{"formula": "bare RuAl(110)", "case": "S atom (in F3S; bonded to 3 F, and to Ru of the surface) of reacted SF6 (split into F3S (on Ru), 2 × F (on Al and Ru) and F (on Al)), coverage 1.00 per nm²", "xc": "r2SCAN on r2SCAN+rVV10 geometries", "remark": "other products may be lower", "ground-state Bader charge of S [e]": 1.90, "Bader charge on S in the core-hole state, including the charge of the hole [e]": 1.22, "gain in QTAIM electron population of the adsorbate due to the core hole (exaggerates the charge transfer)": 1.09}
{"formula": "2H-molybdenum(IV) sulfide", "sg": "P6_3/mmc, no. 194", "case": "P–H complex (P_{S}–H_{i}), 2H polytype, at the measured lattice, charge 0, atom: S with 3 Mo at 2.40 Å, 4.4 Å from the defect", "xc": "DFT-r2SCAN", "ground-state Bader charge of S [e]": -0.63, "S Bader charge variation ΔQ with respect to the perfect lattice [e]": -0.01}
{"formula": "OH-terminated amorphous HfO2 (6.7 OH nm⁻²)", "case": "S atom (in ClOS; bonded to O and Cl, and to O of the surface; accepting an H bond from O) of reacted SOCl2 (split into ClO2S (with O from the slab, on Hf) and Cl (on Hf)), coverage = 0.84/nm2", "xc": "r2SCAN on r2SCAN+rVV10 geometries", "remark": "one small patch, and a learned potential made the glass; other products may be lower", "ground-state Bader charge of S [e]": 2.23}
{"formula": "OH-terminated amorphous Al2O3 (7.2 OH nm⁻²)", "case": "S atom (bonded to 3 O and C) of intact adsorbed MeSO3H, coverage = 0.90/nm2", "xc": "r2SCAN on r2SCAN+rVV10 geometries", "remark": "one small patch, and a learned potential made the glass; the surface is metastable, as it has a lower form; at best metastable, as a reacted form is lower", "ground-state Bader charge of S [e]": 3.17, "Bader charge on S in the core-hole state, including the charge of the hole [e]": 2.33, "gain in QTAIM electron population of the adsorbate due to the core hole (exaggerates the charge transfer)": 0.11}